When Cs$_2$F$_6$Tc (space group P-3m1) is calculated with HSE06, the calculated smallest valence-to-conduction band separation at the same k-point is 4.50 eV.
When K$_2$Zr(C$_2$O$_4$)$_3$·2H$_2$O (space group C2/c) is calculated with HSE06, the calculated smallest valence-to-conduction band separation at the same k-point is 4.44 eV and the calculated band gap with SOC is 4.43 eV.
We ran HSE06 on ordered MgI$_{1.5}$Br$_{0.5}$ (space group C2/m) and found that its calculated smallest valence-to-conduction band separation at the same k-point is 4.53 eV, its calculated band gap with SOC is 4.11 eV and its calculated smallest direct gap including spin–orbit coupling (SOC) is 4.27 eV.
We ran GW (G₀W₀@r²SCAN) on O$_4$SnTi (space group Cm) and found that its calculated smallest valence-to-conduction band separation at the same k-point is 3.98 eV, its VBM quasiparticle weight Z is 0.74, its quasiparticle weight at the conduction band minimum is 0.75, its calculated band gap with SOC is 3.98 eV and its calculated smallest direct gap including spin–orbit coupling (SOC) is 3.98 eV.
When CrGa$_2$La$_3$O$_9$ (space group P-3m1) is calculated with HSE06, the calculated smallest valence-to-conduction band separation at the same k-point is 3.92 eV.
We ran GW (G₀W₀@r²SCAN) on MgSb$_2$Sr$_2$ (space group Cmc2$_1$) and found that its calculated smallest valence-to-conduction band separation at the same k-point is 2.01 eV, its VBM quasiparticle weight Z is 0.77, its quasiparticle weight at the conduction band minimum is 0.78, its calculated band gap with SOC is 1.62 eV and its calculated smallest direct gap including spin–orbit coupling (SOC) is 1.90 eV.
We ran HSE06 on MgFeVO4 (space group P41) and found that its calculated smallest valence-to-conduction band separation at the same k-point is 2.03 eV.
We ran r²SCAN+U on MnO$_5$PZn (space group C2/c) and found that its calculated smallest valence-to-conduction band separation at the same k-point is 1.30 eV.
We ran HSE06 on FeLaNiO$_6$Zn (space group Cm) and found that its calculated smallest valence-to-conduction band separation at the same k-point is 0.82 eV.
When Na$_2$Te$_6$UY$_2$ (space group C2/m) is calculated with HSE06, the calculated smallest valence-to-conduction band separation at the same k-point is 1.74 eV.
When CsCr3Se3 (space group P63/m) is calculated with HSE06, the calculated smallest valence-to-conduction band separation at the same k-point is 1.68 eV.
We ran HSE06 on Au$_3$LiTe$_4$Ti (space group P-43m) and found that its calculated smallest valence-to-conduction band separation at the same k-point is 1.77 eV, its calculated band gap with SOC is 1.43 eV and its calculated smallest direct gap including spin–orbit coupling (SOC) is 1.73 eV.